DFT results

At the r2SCAN+rVV10 level, sphalerite-type GaN with Sr and Ge occupying 25% and 25% of the cation sublattice, respectively (stress-free, Ga24Sr12Ge12N48 SQS supercell, one configuration) shows a mean Bader charge of Ga of 1.59 e, a mean Bader charge of Ge of 1.98 e, a mean Bader charge of Sr of 1.45 e and a mean Bader charge of N of -1.65 e.
At the r2SCAN+rVV10 level, polar orthorhombic (Pca21) Hf0.5Zr0.5O2 with Ga on 12.5% of the cation sites and compensating vacancies on 3.12% of the O sites (clamped to the polar phase's (001) plane at +2% biaxial strain, in its own lowest orientation, one quasi-random Hf14Zr14Ga4O62 cell) shows a mean Bader charge of Ga of 2.00 e, a mean Bader charge of Hf of 2.72 e, a mean Bader charge of Zr of 2.68 e and a mean Bader charge of O of -1.35 e.
At the r2SCAN+rVV10 level, wurtzite GaN with Be on 8.33% of the cation sites and Hf on 8.33% of the cation sites (stress-free, one quasi-random Ga40Be4Hf4N48 cell) shows a mean Bader charge of Ga of 1.66 e, a mean Bader charge of Be of 1.73 e, a mean Bader charge of Hf of 2.32 e and a mean Bader charge of N of -1.72 e.
At the r2SCAN+rVV10 level, sphalerite-type GaN with Mg and Ge occupying 8.33% and 8.33% of the cation sublattice, respectively (stress-free, Ga40Mg4Ge4N48 SQS supercell, one configuration) shows a mean Bader charge of Ga of 1.65 e, a mean Bader charge of Ge of 2.05 e, a mean Bader charge of Mg of 1.69 e and a mean Bader charge of N of -1.69 e.
According to r2SCAN+rVV10, planar-constrained hexagonal h-GaN with 16.7% of the cations replaced by Mg and 16.7% by Zr (lattice-matched in plane to wurtzite (0001), biaxially strained by -2%, one SQS supercell (Ga32Mg8Zr8N48)) has a mean Bader charge of Ga of 1.67 e, a mean Bader charge of Mg of 1.70 e, a mean Bader charge of Zr of 2.30 e and a mean Bader charge of N of -1.78 e.
At the r2SCAN+rVV10 level, rs-GaN with 4.17 cation% Zn and 4.17 cation% Ge (stress-free, Ga44Zn2Ge2N48 SQS supercell, one configuration) shows a mean Bader charge of Ga of 1.76 e, a mean Bader charge of Ge of 2.13 e, a mean Bader charge of Zn of 1.23 e and a mean Bader charge of N of -1.75 e.